Crystal; Space group; System; Method; Remark; Substitution energy [eV]
KPt₂S₃; #166; P atom occupying a S lattice site (P(S)), 1 in 12; r2SCAN meta-GGA; -; 1.0
Ti₄Co₄SbAs₃; #215; Sc atom occupying a Ti lattice site (Sc(Ti)) (site 1 of 2), 1 in 8; MACE-MPA-0 (machine-learned potential); -; -0.3
MgGa₂GeN₄; #82; Si atom occupying a Ga lattice site (Si(Ga)) (site 2 of 2), 1 in 10; PET-OMat-S+D3(BJ) (machine-learned potential); -; -1.6
TiAs; #194; Hf atom occupying a Ti lattice site (Hf(Ti)), 1 in 16; PET-MAD-S 1.6 (machine-learned potential); -; -0.1
SnGeSi₁₄; #111; Al atom occupying a Si lattice site (Al(Si)) (site 1 of 5), 1 in 28; PET-MAD-S 1.6 (machine-learned potential); -; 0.5
ilmenite MgSnO₃; -; In atom occupying a Sn lattice site (In(Sn)), 1 in 8; DFT (PBEsol); -; 2.6
InGa₃S₄; #156; I atom occupying a S lattice site (I(S)) (site 3 of 4), 1 in 16; DFT-LDA; doubtful: it includes the strain energy of another functional's geometry; 1.3
Zn₂SSe; #115; Cd atom occupying a Zn lattice site (Cd(Zn)) (next to 4 S), 1 in 16; PET-OMAD-S (machine-learned potential); -; 0.4
In₃AlO₆; #146; Zr atom occupying an Al lattice site (Zr(Al)), 1 in 4; MACE-MPA-0+D3(BJ) (machine-learned potential); -; -0.7
WO₃; #204; Mo atom occupying a W lattice site (Mo(W)), 1 in 8; r2SCAN meta-GGA; doubtful: it includes the strain energy of another functional's geometry; 1.1
ScGaO3; Cm; Hg substituting for Sc (6-fold site), 1 in 6; MACE-MPA-0+D3(BJ) (machine-learned potential); -; 8.2
Ge₄Si₃; #8; In atom occupying a Ge lattice site (In(Ge)) (site 4 of 8), 1 in 24; rVV10; doubtful: it includes the strain energy of another functional's geometry; 0.9